Calculated properties

At the DFT-r2SCAN level, AgAlO$_4$Zn$_2$ (I$\bar{4}$2m) shows a compression modulus of 140 GPa.
At the DFT-r2SCAN level, Ga$_7$Te$_{10}$ (R32) shows a compression modulus of 21 GPa.
According to r²SCAN+rVV10, CNb$_2$ (Pnma) has a compression modulus of 243 GPa.
According to r²SCAN+U, Cs$_2$NiO$_2$ (I4/mmm) has a compression modulus of 26 GPa.
At the DFT-r2SCAN level, scheelite-type AsO$_4$Pr shows a compression modulus of 145 GPa.
According to DFT-r2SCAN, NPtTi$_3$ (Cmcm) has a compression modulus of 204 GPa.
According to DFT-r2SCAN, CuTe8S7O32 (P1) has a compression modulus of 17 GPa.
At the DFT-r2SCAN level, Sr2RhC2 (P-3m1) shows a compression modulus of 68 GPa.
At the DFT-r2SCAN level, FeSn3 (Cmce) shows a compression modulus of 58 GPa.
According to DFT-r2SCAN, La3AuN (Pnma) has a compression modulus of 75 GPa.
According to DFT-r2SCAN, InTa$_2$Ti$_2$ (I4/mmm) has a compression modulus of 137 GPa.
At the r²SCAN+rVV10 level, HfCl (R-3m) shows a compression modulus of 48 GPa.